{"compound": "tetragonal La16Ni8O33", "space_group": "I-4", "system": "(103) surface, top layer 4 O (out of 9 O), then O", "method": "r2SCAN", "work function [eV]": 4.28}